Calculated properties

Au-Ag-Al compound AuAg₄Al (space group Cmmm), (010) surface plane, film thickness 18.8 Å by r2SCAN+SOC → density of states within about 0.2 eV of the Fermi level 0.310 states/eV per atom
CaNi2P4 (space group Fddd), (010) surface, 4.6 Å film by r²SCAN (remark: doubtful) → density of states within about 0.2 eV of the Fermi level 0.430 states/eV per atom